| formula | system | functional | remark | initial-state O 1s binding energy relative to the average for oxygen in the defect-free film [eV] | ΔEB(O 1s, initial state) with respect to the same site in the defect-free cell [eV] |
|---|---|---|---|---|---|
| amorphous In-Ga mixed oxide with a molar In-to-Ga ratio of 1:2 | O atom (bonded to 3 Ga; 2.99 Å from the defect) at interstitial H (charge +1; as a hydroxyl; nearest metals Ga at 2.3 Å, In at 2.7 Å, Ga at 3.1 Å, In at 3.3 Å and Ga at 3.3 Å) | r²SCAN | not checked against measurements; a learned potential made the glass; without the cell's charged background, about 0.2 eV higher per unit of positive charge; with the core hole its sign may differ | -0.12 | 0.14 |
| amorphous In-Ga-Zn oxide (In:Ga:Zn = 3:1:1) | O atom (bonded to 2 In and 1 Ga; 2.89 Å from the defect) at an O vacancy (charge +2; the missing O was bonded to 4 In; nearest metals In at 2.2 Å, In at 2.5 Å, In at 2.6 Å, In at 2.7 Å and In at 3.1 Å) | r²SCAN | not checked against measurements; a learned potential made the glass; without the cell's charged background, about 0.2 eV higher per unit of positive charge; with the core hole its sign may differ | 0.38 | 0.47 |
| amorphous Ga-Zn mixed oxide with a molar Ga-to-Zn ratio of 1:1 | O atom (bonded to 2 Ga and 1 Zn; 3.51 Å from the defect) at interstitial H (charge +1; as a hydroxyl; nearest metals Ga at 2.4 Å, Zn at 2.6 Å, Zn at 2.6 Å, Ga at 2.6 Å and Zn at 2.7 Å) | r²SCAN | not checked against measurements; a learned potential made the glass; without the cell's charged background, about 0.2 eV higher per unit of positive charge; with the core hole its sign may differ | 0.28 | 0.14 |
| amorphous In-Zn mixed oxide with a molar In-to-Zn ratio of 1:1 | O atom (bonded to 3 In and 1 Zn; 2.97 Å from the defect) at interstitial H (charge +1; as a hydroxyl; nearest metals In at 2.6 Å, In at 2.7 Å, In at 2.7 Å, In at 2.8 Å and In at 2.9 Å) | r²SCAN | not checked against measurements; a learned potential made the glass; without the cell's charged background, about 0.2 eV higher per unit of positive charge; with the core hole its sign may differ | 0.36 | 0.11 |
| amorphous In-Zn mixed oxide with a molar In-to-Zn ratio of 2:1 | O atom (of a hydroxyl; neighbours Zn at 1.98 Å (which has 4 O), In at 2.09 Å (5 O), In at 2.52 Å (6 O); H at 0.977 Å; 0.98 Å from the defect) at interstitial H (charge -1; as a hydroxyl; nearest metals In at 2.4 Å, In at 2.5 Å, In at 2.6 Å, Zn at 2.6 Å and In at 2.9 Å) | r²SCAN | not checked against measurements; a learned potential made the glass; the structure isn't a minimum in HSE06; it may ionize in a larger cell; metals trap two of the electrons, and in HSE06 such forms are almost never as stable as charge +1; includes a lasting rearrangement of the glass; without the cell's charged background, about 0.2 eV higher per unit of positive charge; with the core hole its sign may differ | 0.53 | 0.90 |
| amorphous In-Ga oxide (In:Ga = 3:1) | O atom (bonded to 4 In; 3.62 Å from the defect) at an O vacancy holding one H (charge -1; as H on metal; the missing O was bonded to 4 In; nearest metals In at 1.7 Å, In at 2.3 Å, In at 2.4 Å, In at 2.7 Å and In at 3.2 Å) | r²SCAN | not checked against measurements; a learned potential made the glass; it may ionize in a larger cell; metals trap two of the electrons, and in HSE06 such forms are almost never as stable as charge +1; without the cell's charged background, about 0.2 eV higher per unit of positive charge; with the core hole its sign may differ | -0.27 | 0.06 |
| Ga2O3 (amorphous) | O atom (bonded to 3 Ga; 3.91 Å from the defect) at interstitial H (charge -1; as a hydroxyl; nearest metals Ga at 2.4 Å, Ga at 2.4 Å, Ga at 2.5 Å, Ga at 3.0 Å and Ga at 3.2 Å) | r²SCAN | not checked against measurements; a learned potential made the glass; metals trap two of the electrons; without the cell's charged background, about 0.2 eV higher per unit of positive charge; with the core hole its sign may differ | 0.21 | 0.06 |
| amorphous In-Ga-Zn-O (In:Ga:Zn = 2:3:1) | O atom (bonded to 2 Ga and 1 Zn; 2.45 Å from the defect) at an O vacancy holding one H (charge -1; as H on metal; the missing O was bonded to 1 In, 2 Ga and 1 Zn; nearest metals In at 1.6 Å, Ga at 2.0 Å, Ga at 2.1 Å, Zn at 2.7 Å and Ga at 3.5 Å) | r²SCAN | not checked against measurements; a learned potential made the glass; it may ionize in a larger cell; metals trap two of the electrons, and in HSE06 such forms are almost never as stable as charge +1; without the cell's charged background, about 0.2 eV higher per unit of positive charge; with the core hole its sign may differ | -0.15 | -0.25 |